Calculated properties

[harmonic transition-state theory on rev-vdW-DF2] the reaction SiCl2N(CH3)2* → N(CH3)2* + SiCl2* on Si-terminated MnP-type RhSi(011) (axes b < a < c) (remark: this method missed its lab check on barriers): log10 of the forward rate constant in s⁻¹ at 200 °C = 9.1, log10 of the forward rate constant in s⁻¹ at 300 °C = 9.8, log10 of the forward rate constant in s⁻¹ at 400 °C = 10.3, 300 °C reverse rate constant per site at unit coverages, log10(k/s⁻¹) = 9.6